rev-vdW-DF2 run on uncoated RuAl(110) substrate, ordered monolayer of the phosphonic acid C11H25O4P (R-PO(OH)2 → RPO3H* + ½ H2, R = 11-hydroxyundecyl), 3.19 molecules per nm², 2 per cell (remark: this kind of calculation missed its lab check; r2SCAN+rVV10's magnetism here may be an artefact; such changes were mostly too negative) finished: change in work function after coating (Δφ) = -0.68 eV
rev-vdW-DF2 run on uncoated TiN(100) substrate, ordered monolayer of the carboxylic acid C19H38O2 (R-COOH → RCOO* + ½ H2, R = octadecyl), 3.74 molecules per nm², 1 per cell (remark: this kind of calculation missed its lab check; such changes were mostly too negative) finished: change in work function after coating (Δφ) = 0.14 eV
rev-vdW-DF2 run on bare CoSi2(111), ending in a Si-Co-Si trilayer, ordered monolayer of the amine C6H7N (R-NH2 → RNH2*, R = phenyl), 4.1 molecules per nm², 2 per cell (remark: this kind of calculation missed its lab check; such changes were mostly too negative; not every molecule is bonded to the surface) finished: change in work function after coating (Δφ) = -1.95 eV
optB88-vdW on rev-vdW-DF2 geometries run on bare Rh(111), ordered monolayer of the sulfonic acid C18H38O3S (R-SO3H → RSO3* + ½ H2, R = octadecyl), 4.02 molecules per nm², 1 per cell (remark: this kind of calculation missed its lab check; such changes were mostly too negative; noisy by about 0.05 eV) finished: change in work function after coating (Δφ) = -2.63 eV
rev-vdW-DF2 run on bare GaN(10-10), ordered monolayer of the carboxylic acid C12H24O3 (R-COOH → RCOO* + H*, R = 11-hydroxyundecyl, H* on a surface anion), 2.43 molecules per nm², 2 per cell (remark: this kind of calculation missed its lab check; such changes were mostly too negative) finished: ΔΦ (vacuum level shift, no band bending) = -1.40 eV
BEEF-vdW on rev-vdW-DF2 geometries run on bare tetragonal SrTiO3(001), SrO-ended, ordered monolayer of the carboxylic acid C11H5F17O2 (R-COOH → RCOO* + H*, R = 1H,1H,2H,2H-perfluorodecyl, H* on a surface anion), 2.2 molecules per nm², 2 per cell (remark: this kind of calculation missed its lab check; such changes were mostly too negative) finished: ΔΦ (vacuum level shift, no band bending) = 1.66 eV
rev-vdW-DF2 run on clean Ir(111) single-crystal surface, ordered monolayer of the amine C8H19N (R-NH2 → RNH2*, R = octyl), 5.24 molecules per nm², 1 per cell (remark: this kind of calculation missed its lab check; such changes were mostly too negative) finished: change in work function after coating (Δφ) = -3.67 eV
optB88-vdW on rev-vdW-DF2 geometries run on clean rutile SnO2 (110) surface, ordered monolayer of the carboxylic acid C9H18O2 (R-COOH → RCOO* + H*, R = octyl, H* on a surface anion), 3.11 molecules per nm², 2 per cell (remark: this kind of calculation missed its lab check; sensitive to the slab's thickness; such changes were mostly too negative) finished: ΔΦ (vacuum level shift, no band bending) = -1.77 eV
rev-vdW-DF2 run on bare rutile TiO2(110), ordered monolayer of the carboxylic acid C8H8O2 (R-COOH → RCOO* + H*, R = benzyl, H* on a surface anion), 5.23 molecules per nm², 2 per cell (remark: this kind of calculation missed its lab check; sensitive to the slab's thickness; such changes were mostly too negative; not every molecule is bonded to the surface; protons moved, so the layer isn't quite the equation's product) finished: ΔΦ (vacuum level shift, no band bending) = -1.86 eV
BEEF-vdW on rev-vdW-DF2 geometries run on clean Cu(111) single-crystal surface, ordered monolayer of the phosphonic acid C10H6F17O3P (R-PO(OH)2 → RPO3H* + ½ H2, R = 1H,1H,2H,2H-perfluorodecyl), 2.6 molecules per nm², 1 per cell (remark: this kind of calculation missed its lab check; such changes were mostly too negative) finished: change in work function after coating (Δφ) = -0.02 eV
BEEF-vdW on rev-vdW-DF2 geometries run on uncoated MgO(100) substrate, ordered monolayer of the sulfonic acid C4H10O3S (R-SO3H → RSO3* + H*, R = butyl, H* on a surface anion), 4.55 molecules per nm², 2 per cell (remark: this kind of calculation missed its lab check; such changes were mostly too negative) finished: ΔΦ (vacuum level shift, no band bending) = 1.46 eV
r2SCAN+rVV10 on rev-vdW-DF2 geometries run on unpassivated (10-10) face of wurtzite ZnO, ordered monolayer of the carboxylic acid C12H24O2 (R-COOH → RCOO* + H*, R = undecyl, H* on a surface anion), 4.47 molecules per nm², 3 per cell (remark: this kind of calculation missed its lab check; such changes were mostly too negative) finished: ΔΦ (vacuum level shift, no band bending) = -0.52 eV
r2SCAN+rVV10 on rev-vdW-DF2 geometries run on uncoated AlN(10-10) substrate, ordered monolayer of the thiol C12H23F3S (R-SH → RS* + H*, R = 12,12,12-trifluorododecyl, H* on a surface anion), 4.32 molecules per nm², 2 per cell (remark: this kind of calculation missed its lab check; such changes were mostly too negative) finished: ΔΦ (vacuum level shift, no band bending) = 1.46 eV
optB88-vdW on rev-vdW-DF2 geometries run on bare NiAl(110), ordered monolayer of the carboxylic acid C5H10O2 (R-COOH → RCOO* + ½ H2, R = butyl), 4.33 molecules per nm², 1 per cell (remark: this kind of calculation missed its lab check; such changes were mostly too negative; noisy by about 0.05 eV) finished: change in work function after coating (Δφ) = -1.84 eV
rev-vdW-DF2 run on clean Re(0001) single-crystal surface, ordered monolayer of the thiol C4H10S (R-SH → RS* + ½ H2, R = butyl), 3.81 molecules per nm², 1 per cell (remark: this kind of calculation missed its lab check; such changes were mostly too negative) finished: change in work function after coating (Δφ) = -2.13 eV
optB88-vdW on rev-vdW-DF2 geometries run on bare (1-102)-oriented α-Al2O3 substrate, ordered monolayer of C6H6O (R-OH → RO* + H*, R = phenyl, H* on a surface anion), 2.74 molecules per nm², 2 per cell (remark: this kind of calculation missed its lab check; such changes were mostly too negative) finished: ΔΦ (vacuum level shift, no band bending) = -0.39 eV
rev-vdW-DF2 run on Si(110) with every atop Si site capped by one H atom, ordered monolayer of the alkene C20H40 (Si-H* + R-CH=CH2 → Si-CH2CH2R*, R = octadecyl), 4.79 molecules per nm², 2 per cell (remark: this kind of calculation missed its lab check; such changes were mostly too negative) finished: ΔΦ (vacuum level shift, no band bending) = -0.72 eV
r2SCAN+rVV10 on rev-vdW-DF2 geometries run on clean Au(111) single-crystal surface, ordered monolayer of the phosphonic acid C6H7O3P (R-PO(OH)2 → RPO3* + H2, R = phenyl), 3.43 molecules per nm², 1 per cell (remark: this kind of calculation missed its lab check; such changes were mostly too negative; without the herringbone reconstruction) finished: change in work function after coating (Δφ) = -0.03 eV
rev-vdW-DF2 run on bare θ-TaN(0001), ending in Ta, ordered monolayer of the thiol C10H5F17S (R-SH → RS* + ½ H2, R = 1H,1H,2H,2H-perfluorodecyl), 3.36 molecules per nm², 1 per cell (remark: this kind of calculation missed its lab check; such changes were mostly too negative) finished: change in work function after coating (Δφ) = -0.60 eV
r2SCAN+rVV10 on rev-vdW-DF2 geometries run on clean Ta(110) single-crystal surface, ordered monolayer of the alkyne C6H10 (R-C≡CH → RCC* + ½ H2, R = butyl), 3.72 molecules per nm², 2 per cell (remark: this kind of calculation missed its lab check; such changes were mostly too negative) finished: change in work function after coating (Δφ) = -1.02 eV
rev-vdW-DF2 run on diamond(111), with one H on each top C atom, ordered monolayer of the alkene C12H7F17 (C-H* + R-CH=CH2 → C-CH2CH2R*, R = 1H,1H,2H,2H-perfluorodecyl), 3.65 molecules per nm², 2 per cell (remark: this kind of calculation missed its lab check; such changes were mostly too negative) finished: ΔΦ (vacuum level shift, no band bending) = 1.19 eV
r2SCAN+rVV10 on rev-vdW-DF2 geometries run on adsorbate-free β-phase Ga2O3(010), ordered monolayer of the thiol C12H26S (R-SH → RS* + H*, R = dodecyl, H* on a surface anion), 1.46 molecules per nm², 1 per cell (remark: this kind of calculation missed its lab check; such changes were mostly too negative) finished: ΔΦ (vacuum level shift, no band bending) = -1.34 eV
r2SCAN+rVV10 on rev-vdW-DF2 geometries run on ZrO2(001) (monoclinic, clean surface), ordered monolayer of the sulfonic acid C12H26O3S (R-SO3H → RSO3* + H*, R = dodecyl, H* on a surface anion), 3.73 molecules per nm², 1 per cell (remark: this kind of calculation missed its lab check; such changes were mostly too negative; the surface may rebuild to a lower form) finished: ΔΦ (vacuum level shift, no band bending) = -0.95 eV
optB88-vdW on rev-vdW-DF2 geometries run on clean Al(111) single-crystal surface, ordered monolayer of the sulfonic acid C6H6O3S (R-SO3H → RSO3* + ½ H2, R = phenyl), 3.63 molecules per nm², 1 per cell (remark: this kind of calculation missed its lab check; such changes were mostly too negative; noisy by about 0.05 eV; a thicker slab binds a little more weakly) finished: change in work function after coating (Δφ) = -1.46 eV
BEEF-vdW on rev-vdW-DF2 geometries run on clean Ni(111) single-crystal surface, ordered monolayer of the phosphonic acid C11H25O3P (R-PO(OH)2 → RPO3H* + ½ H2, R = undecyl), 3.21 molecules per nm², 1 per cell (remark: this kind of calculation missed its lab check; such changes were mostly too negative) finished: change in work function after coating (Δφ) = -1.03 eV
rev-vdW-DF2 run on bare Pt(111), ordered monolayer of C6H6O (R-OH → RO* + ½ H2, R = phenyl), 3.75 molecules per nm², 1 per cell (remark: this kind of calculation missed its lab check; such changes were mostly too negative) finished: change in work function after coating (Δφ) = -2.01 eV
rev-vdW-DF2 run on clean Ag(111) single-crystal surface, ordered monolayer of the sulfonic acid C12H26O3S (R-SO3H → RSO3* + ½ H2, R = dodecyl), 4.63 molecules per nm², 1 per cell (remark: this kind of calculation missed its lab check; such changes were mostly too negative) finished: change in work function after coating (Δφ) = -1.12 eV
rev-vdW-DF2 run on clean hexagonal La2O3(0001) slab, ordered monolayer of the phosphonic acid C8H19O3P (R-PO(OH)2 → RPO3H* + H*, R = octyl, H* on a surface anion), 3.74 molecules per nm², 2 per cell (remark: this kind of calculation missed its lab check; such changes were mostly too negative; protons moved, so the layer isn't quite the equation's product; includes a rearrangement of the surface) finished: ΔΦ (vacuum level shift, no band bending) = -0.81 eV
BEEF-vdW on rev-vdW-DF2 geometries run on clean (001) surface of tetragonal, β-Mo2N-structured W2N, ordered monolayer of the amine C12H27N (R-NH2 → RNH2*, R = dodecyl), 3.64 molecules per nm², 2 per cell (remark: this kind of calculation missed its lab check; such changes were mostly too negative) finished: change in work function after coating (Δφ) = -2.22 eV